Computed values

When Sr2NbPbO6 (P4/mmm, tetragonal) is calculated with r²SCAN, the volume is 14.7 A^3/atom.
When Y2Au2MgSn (P3m1) is calculated with LDA, the volume is 22.2 A^3/atom.